a mean-field microkinetic model on optB88-vdW//rev-vdW-DF2 (worse than guessing on published processes) predicts that thermal ALD of TaN from TaBr5 followed by NH3 on the N-terminated ε-TaN(10-11) surface (doses: 10 Pa for 2 s then 100 Pa for 10 s, with 5 s purges) (remark: this model missed its lab check; the model lacks some of a nitride's states, so a lack of growth may be false; no growth of TaN; that may be false, as this functional puts deposition too far uphill) has a net growth per cycle (GPC) of N at 100 °C of 0.044 atoms/nm², a net growth per cycle (GPC) of Ta at 100 °C of 0.00 atoms/nm², a net growth per cycle (GPC) of N at 200 °C of 0.00 atoms/nm², a net growth per cycle (GPC) of Ta at 200 °C of 0.00 atoms/nm², a net growth per cycle (GPC) of N at 300 °C of 0.00 atoms/nm² and a net growth per cycle (GPC) of Ta at 300 °C of 0.00 atoms/nm².